the aqueous oxidation of the Si-Si bond of SiH(SiH3)2-SiH3 (a cluster model of silicon) by peracetic acid, 3 further explicit waters, etchant at 1 mol/L, one-step oxidation by LC-ωPBE-D3(BJ)/SMD//B3LYP-D4 (remark: this method missed its lab check; the change with temperature is unreliable) → common logarithm of the transition-state theory (TST) rate per bond per second in 1 molar etchant at 80 °C -7.2
breaking of the Ge–Si bond in the SiGe model compound GeH2(SiH3)-SiH3 by HF combined with ethanoic acid under aqueous conditions, reactants plus 3 explicit H2O, preformed etchant complex conc. 1 M, direct non-adduct route by LC-ωPBE-D3(BJ)/SMD//B3LYP-D4 (remark: this method missed its lab check; the change with temperature is unreliable; ωB97M-V's barriers for Ge and SiGe are far above those from measured etch rates) → base-10 logarithm of the per-bond Eyring rate in s⁻¹ at 80 °C and a pre-associated etchant concentration of 1 mol L⁻¹ -14.1
cleavage of the Sn–O bond in the tin-oxo resist model cluster Sn(CH3)(OH)2-OSn(OH)2CH3 by aqueous HBr, extra explicit H2O: 3, etchant: 1 mol/L, preassociated, pathway: metal binds incoming ligand first by LC-ωPBE-D3(BJ)/SMD//B3LYP-D4 (remark: this method missed its lab check; the change with temperature is unreliable; rough, as its top isn't a saddle; the metal has fewer neighbors than in many solids, so may react far more easily than its film; the metal may hold too few waters; ωB97M-V's barriers on metals are below measured ones; forms with a further bridge, which can be much lower, were left out) → base-10 logarithm of the per-bond Eyring rate in s⁻¹ at 80 °C and a pre-associated etchant concentration of 1 mol L⁻¹ 6.2
the aqueous cleavage of the Si-F bond of Si(OH)3-F by water (helped by NH4⁺), 3 further explicit waters, etchant at 1 mol/L, associative path by PBE0-D3(BJ)/SMD//B3LYP-D4 (remark: this method missed its lab check; the change with temperature is unreliable) → common logarithm of the transition-state theory (TST) rate per bond per second in 1 molar etchant at 80 °C 0.4
reaction SiH(OSiH3)(SiH3)-SiH3 + OH⁻ (Si-Si cleavage, aqueous, Si native oxide cluster model), associative attack at 1 molar etchant, with 3 more water molecules included explicitly by LC-ωPBE-D3(BJ)/SMD//B3LYP-D4 (remark: this method missed its lab check; the change with temperature is unreliable; rough, as its top isn't a saddle) → common logarithm of the transition-state theory (TST) rate per bond per second in 1 molar etchant at 80 °C 5.6
Si-O bond breaking by H2O in the water-solvated Si(OSiH3)2(OCH3)-OSiH3 cluster model of SiO2, associative route in pure H₂O, 3 explicit waters in addition to the reactants by ωB97M-V/C-PCM//B3LYP-D4 (remark: this method missed its lab check; the change with temperature is unreliable) → log10(k_Eyring/s⁻¹) per bond at 80 °C in pure water -2.4, log10(k_Eyring/s⁻¹) per bond at 160 °C in pure water -1.5
the aqueous cleavage of the Si-Si bond of Si(SiH3)(CH3)(OH)-SiH3 (a cluster model of silicon with carbon) by HF, 3 further explicit waters, etchant at 1 mol/L, associative path by DLPNO-CCSD(T)/CBS//B3LYP-D4 plus ωB97M-V/SMD solvation (remark: this method missed its lab check; the change with temperature is unreliable) → common logarithm of the transition-state theory (TST) rate per bond per second in 1 molar etchant at 80 °C -2.8
aqueous cleavage of the Si-O bond of Si(OH)3-OAl(OH)3⁻ (a cluster model of a silicate of Al) by HF2⁻, associative attack at 1 molar etchant, with 3 more water molecules included explicitly by r2SCAN-D4/SMD//B3LYP-D4 (remark: this method missed its lab check; the change with temperature is unreliable; continuum solvation is poor at so high a charge; the metal has fewer neighbors than in many solids, so may react far more easily than its film; the metal may hold too few waters; forms with a further bridge, which can be much lower, were left out) → common logarithm of the transition-state theory (TST) rate per bond per second in 1 molar etchant at 80 °C 4.1
aqueous Ge–Si oxidation reaction between H2O2 and the Ge(SiH3)(OH)2–SiH3 molecular cluster model of SiGe, no further explicit waters, etchant at 1 mol/L, one-step oxidation by LC-ωPBE-D3(BJ)/SMD//B3LYP-D4 (remark: this method missed its lab check; the change with temperature is unreliable; B3LYP-D4 and ωB97M-V disagree, so the saddle may be misplaced; a lower path may exist; ωB97M-V's barriers for Ge and SiGe are far above those from measured etch rates) → common logarithm of the transition-state theory (TST) rate per bond per second in 1 molar etchant at 80 °C -16.1
the aqueous cleavage of the Si-O bond of Si(OSiH3)F2-OSiH3 (a cluster model of SiO2) by F⁻, 3 further explicit waters, etchant at 1 mol/L, associative path by ωB97M-V/C-PCM//B3LYP-D4 (remark: this method missed its lab check; the change with temperature is unreliable) → common logarithm of the transition-state theory (TST) rate per bond per second in 1 molar etchant at 80 °C 3.3
oxidation by aqueous H2O2 of the Si–Si bond in silicon modeled as a SiH2(SiH3)–SiH3 cluster, 3 extra explicit H2O, [etchant] = 1 M, multistep oxidation pathway by r2SCAN-D4/SMD//B3LYP-D4 (remark: this method missed its lab check; the change with temperature is unreliable) → common logarithm of the transition-state theory (TST) rate per bond per second in 1 molar etchant at 80 °C -2.8
the aqueous cleavage of the Al-N bond of Al(OH)2(H2O)-NHAl(OH)2(H2O) (a cluster model of AlN) by HF, 3 further explicit waters, etchant at 1 mol/L, a path on which the metal first binds the new group by ωB97M-V/C-PCM//B3LYP-D4 (remark: this method missed its lab check; the change with temperature is unreliable; the metal has fewer neighbors than in many solids, so may react far more easily than its film; the metal may hold too few waters; ωB97M-V's barriers on metals are below measured ones; forms with a further bridge, which can be much lower, were left out) → common logarithm of the transition-state theory (TST) rate per bond per second in 1 molar etchant at 80 °C 6.9
aqueous cleavage of the Si-O bond of Si(CH2Cl)(OH)2-OSiH3 (a cluster model of a low-k film or a silane's monolayer) by HF with H3O⁺, extra explicit H2O: 3, etchant: 1 mol/L, preassociated, mechanism: associative by r2SCAN-D4/SMD//B3LYP-D4 (remark: this method missed its lab check; the change with temperature is unreliable) → base-10 logarithm of the per-bond Eyring rate in s⁻¹ at 80 °C and a pre-associated etchant concentration of 1 mol L⁻¹ 1.6
H2SO4-mediated Si–O bond hydrolysis in SiF3–OSi(OH)3 (SiO2 cluster model) in water, extra explicit H2O: 3, etchant: 1 mol/L, preassociated, mechanism: associative by LC-ωPBE-D3(BJ)/SMD//B3LYP-D4 (remark: this method missed its lab check; the change with temperature is unreliable) → base-10 logarithm of the per-bond Eyring rate in s⁻¹ at 80 °C and a pre-associated etchant concentration of 1 mol L⁻¹ 4.2, base-10 logarithm of the per-bond Eyring rate in s⁻¹ at 160 °C and a pre-associated etchant concentration of 1 mol L⁻¹ 3.9
the aqueous cleavage of the Si-O bond of Si(OH)3-OSiH3 (a cluster model of SiO2) by H3PO4, 3 further explicit waters, etchant at 1 mol/L, associative path by LC-ωPBE-D3(BJ)/SMD//B3LYP-D4 (remark: this method missed its lab check; the change with temperature is unreliable) → common logarithm of the transition-state theory (TST) rate per bond per second in 1 molar etchant at 80 °C 0.7, common logarithm of the transition-state theory (TST) rate per bond per second in 1 molar etchant at 160 °C 1.0
Si-Si bond breaking by HF in the presence of H3O⁺ in water for silicon modeled as a Si(SiH3)F2-SiH3 cluster, extra explicit H2O: 3, etchant: 1 mol/L, preassociated, mechanism: associative by PBE0-D3(BJ)/SMD//B3LYP-D4 (remark: this method missed its lab check; the change with temperature is unreliable) → base-10 logarithm of the per-bond Eyring rate in s⁻¹ at 80 °C and a pre-associated etchant concentration of 1 mol L⁻¹ -5.5